Calculated properties

Formula & Case & Method & Remark & Result \\
\hline
amorphous HfO₂ surface with an OH density of 6.7 nm⁻² & reaction OH* + BuSH → SBu* + H2O (BuSH = butanethiol), cell footprint 1.19 nm² & r2SCAN+rVV10 & not checked against measurements; one patch of a glass that a learned potential made & energy change of reaction from isolated reactants to adsorbed products -1.05 eV; E(separated products) − E(separated reactants) -0.07 eV; energy required to desorb the gaseous product 0.98 eV \\
bare TiN(100) & reaction [CHO2]* + Mo(CO)6 → [CHO2]Mo(CO)5* + CO at a full inhibitor layer of HCOOH (bound by HCOOH → CHO2* + ½ H2; 5.6 per nm²), 1.78 nm² cell, gas at 10 Pa & transition-state theory on rev-vdW-DF2//r2SCAN+rVV10 & not checked against measurements; from a constrained structure, not a true saddle; with estimated vibrations & decadic logarithm of the reverse reaction rate constant, k in s⁻¹, at 250 °C 6.4; log10 of the reaction probability at 250 °C -22.1 \\
α-cristobalite SiO2(101) with 4.9 single silanols per nm² & reaction O-H* + Ru(tmm)(CO)3 → O-Ru(CO)3(tmm·H)* (Ru(tmm)(CO)3 = tricarbonyl(trimethylenemethane)ruthenium), 1.63 nm² cell & r2SCAN+rVV10 & not checked against measurements & energy change of reaction from isolated reactants to adsorbed products -0.71 eV \\
W (110), bare & reaction [C4H9S]* + HfCp(OMe)3 → OMe* + [C4H9S]Hf(C5H5)(OMe)2 (HfCp(OMe)3 = (cyclopentadienyl)trimethoxohafnium) at a full inhibitor layer of butanethiol (bound by BuSH → C4H9S* + ½ H2; 6.1 per nm²), 1.48 nm² surface unit cell, gas-phase pressure of 10 Pa & transition-state theory on optB88-vdW//r2SCAN+rVV10 & not checked against measurements; an inhibitor lifts off the surface, over an unknown barrier; from a constrained structure, not a true saddle; with estimated vibrations & log10 of the rate constant from the adsorbed state in s⁻¹ at 250 °C -57.8 \\